Calculated properties

V_O–H pair near the SiO2/GaN heterointerface on the polar faces, 1.4 Å from the N-face GaN (000-1) interface (interface 2) into the amorphous SiO2 | HSE06 (remark: one site in one model; the passivant doesn't stay bonded at the defect; this method missed its lab check) | isotropic Si-29 hyperfine coupling of the atom with the most spin (charge state +2) -697.3 MHz
zinc-blende GaP (F-43m), As on Ga's site, in its lowest form at each charge | DD-r2SCAN (remark: not checked against measurements) | isotropic principal value of the elastic dipole (positive if it expands the crystal) (charge 0) 5.2 eV
α-quartz SiO2 (P3221), Al on Si's site next to Sn on Si's site, net spin 2 μB at charge +1 and 1 μB at charge 0, in a metastable form at charge 0 | HISS (remark: from an extrapolated curve; such barriers missed their lab check, and real ones can be far lower) | classical capture barrier from the configuration-coordinate curves (hole capture at charge 0) 0.09 eV | Marcus capture barrier (hole capture at charge 0) 0.10 eV
amorphous In-Ga-O with In:Ga = 1:5, In atom (bonded to 5 O; 3.81 Å from the defect) at an O vacancy (charge 0; the missing O was bonded to 2 In and 2 Ga; nearest metals Ga at 1.0 Å, Ga at 2.2 Å, In at 2.2 Å, In at 2.8 Å and Ga at 3.2 Å) | LAK on r2SCAN geometries (remark: such values missed their lab check, which had only other elements; a learned potential made the glass) | quadrupole coupling C_Q of ¹¹⁵In 156 MHz
MoS2 (N = 6) in the AbA–CaC–BcB–CaC–AbA–BcB stacking order, sites labeled bottom to top, uppercase for anions and lowercase for cations | rev-vdW-DF2 (remark: not checked against measurements) | mean electrostatic potential at layer 2's atoms minus layer 1's (from the bottom) 71.6 mV | mean electrostatic potential at layer 3's atoms minus layer 2's (from the bottom) 62.3 mV | mean electrostatic potential at layer 4's atoms minus layer 3's (from the bottom) -62.2 mV | mean electrostatic potential at layer 5's atoms minus layer 4's (from the bottom) -63.5 mV | mean electrostatic potential at layer 6's atoms minus layer 5's (from the bottom) -71.6 mV
Zn4SeS3 (P-43m), Ge on Se's site, an ordered alloy | DD-RSH-CAM (remark: this charge state isn't settled) | distance from the Ge atom to its nearest neighbour, S (charge +4) 2.34 Å | displacement of the Ge atom from the lattice site (charge +4) 1.88 Å | distance from the Ge atom to its nearest neighbour, Zn (charge +1) 2.62 Å | displacement of the Ge atom from the lattice site (charge +1) 0.00 Å | distance from the Ge atom to its nearest neighbour, Zn (charge 0) 2.45 Å | displacement of the Ge atom from the lattice site (charge 0) 0.03 Å
terminal O atom attached to only one Al near the a-Al2O3/monolayer MoS2 heterointerface, 0.9 Å into the amorphous Al2O3 from interface 2, total charge 0, reaction: O-H → bare O + H on a nearby anion | HISS + transition-state theory with a kT/h prefactor (remark: one path at one site in one model; a route with other bond changes is lower; not checked against measurements) | log10 of the zero-point-corrected forward rate per second (at 125 °C) -34.1 | log10 of the zero-point-corrected forward rate per second (at 400 °C) -14.7
WCl5 + Zn(C2H5)2 reaction WCl5(g) + 5 Zn(C2H5)2(g) → W(s) + 5 Zn(C2H5)Cl(g) + 5 C2H4(g) + 5/2 H2(g) | RPBE//rev-vdW-DF2 (remark: this method missed its lab check, putting depositions too far uphill) | electronic reaction energy -0.47 eV | reaction free energy with each gas at 1 bar (200 °C) -5.38 eV | reaction free energy with each gas at 1 bar (300 °C) -6.25 eV | reaction free energy with each gas at 1 bar (400 °C) -7.11 eV
amorphous In-Ga oxide (In:Ga = 1:2), Ga atom (neighbours O at 1.84, 1.86 and 1.88 Å; H at 1.59 Å; nearest metal Ga at 2.97 Å; 1.59 Å from the defect) at an O vacancy holding one H (charge +1; as H on metal; the missing O was bonded to 3 Ga; nearest metals Ga at 1.9 Å, Ga at 1.9 Å, Ga at 2.6 Å, In at 3.2 Å and Ga at 3.3 Å) | HSE06 on r2SCAN geometries (remark: such values missed their lab check; a learned potential made the glass) | quadrupole coupling C_Q of ⁷¹Ga -18.0 MHz | field-gradient asymmetry η 0.78
the aqueous cleavage of the B-O bond of B(OH)2-OSi(OH)3 (a cluster model of borosilicate glass) by water, 1 further explicit water, in pure water, associative path | LC-ωPBE-D3(BJ)/SMD//B3LYP-D4 (remark: this method missed its lab check) | Gibbs energy of the reactant complex relative to the separated reactants (25 °C) 15.2 kJ/mol | Gibbs energy of the first transition state relative to the separated reactants (B-O forms, 25 °C) 44.2 kJ/mol | Gibbs energy of the intermediate relative to the separated reactants (adduct, 25 °C) 39.2 kJ/mol | Gibbs energy of the second transition state relative to the separated reactants (B-O breaks and 2 H transfers, 25 °C) 79.3 kJ/mol | Gibbs energy of the product complex relative to the separated reactants (25 °C) 18.9 kJ/mol
(0001)-oriented β-Si3N4 with 6.0 OH and 6.0 NH surface species per nm², band of the bend of OH bonded to Si (2 modes per cell) at the reacting site before the step O-H* + SiMe3(NMe2) → O-SiMe3* + HNMe2, computational cell 1.5 nm² in area | r2SCAN+rVV10 (remark: not checked against measurements) | infrared intensity (per cell, field normal to the surface) 52 km/mol
hydroxylated (-111) surface of monoclinic ZrO2 with 4.5 bridging OH groups per nm², surface Zr atom (bonded to 6 O, and to Cl of the adsorbate; 1.5 Å below the adsorbate-free surface's top heavy atom; one of 2 alike) beside intact adsorbed TiCl4, θ = 0.75 nm⁻² | PBEsol ΔSCF on r2SCAN+rVV10 geometries (remark: its lab check passed, but had no case like this; its calibration, in a metal, may not carry over; a bond of the surface opens; less sure for a transition metal in a compound) | core-level Zr 3d5/2 binding energy (from the vacuum level of the adsorbate-free surface, calibrated to one measured line) 185.92 eV
hafnium zirconate (HfZrO4) (Pc), W_{Hf}-La_{Zr} associate, polar orthorhombic phase, Hf and Zr in alternate (001) planes, charge -2, spin 3/2, about C1 symmetry, nucleus: La with 8 O at 2.21 to 2.83 Å, part of the defect, 3.65 Å from the atom with the most spin | r2SCAN on HSE06 geometries | net spin on the atom (in its Voronoi cell) 0.015 electrons
Σ17 (223) twin boundary in B20 CoSi | PBEsol + Landauer transport (remark: the same calculation in r2SCAN missed its lab check on pure metals' clean boundaries; a lower structure may exist; sensitive to the cell, as the crystal has few channels; its magnetic state is unsure) | specific resistance of one spin channel alone (spin up) 36.9 fΩ m² | specific resistance of one spin channel alone (spin down) 33.3 fΩ m²
gaseous OsBr, name: osmium monobromide | G0W0@ωB97X-D3(BJ)//ωB97X-D3(BJ) (remark: not checked against measurements) | binding energy of occupied level 1 (counted from the highest, with levels of like energy grouped) 7.7 eV | binding energy of occupied level 2 (counted from the highest, with levels of like energy grouped) 7.7 eV | binding energy of occupied level 3 (counted from the highest, with levels of like energy grouped) 9.1 eV | binding energy of occupied level 4 (counted from the highest, with levels of like energy grouped) 9.1 eV | binding energy of occupied level 5 (counted from the highest, with levels of like energy grouped) 9.3 eV | binding energy of occupied level 6 (counted from the highest, with levels of like energy grouped) 9.8 eV
amorphous In-Ga-O with In:Ga = 3:1, In atom (neighbours O at 2.08, 2.09, 2.11, 2.19 and 2.26 Å; nearest metal In at 3.16 Å; 2.41 Å from the defect) at interstitial H (charge +1; as a hydroxyl; nearest metals In at 2.4 Å, In at 2.4 Å, In at 2.8 Å, In at 2.9 Å and In at 2.9 Å) | r2SCAN ΔSCF (remark: not checked against measurements; a learned potential made the glass; without the cell's charged background, about 0.2 eV higher per unit of positive charge) | core-level In 3d binding-energy shift (relative to its element's mean in the defect-free film) 0.31 eV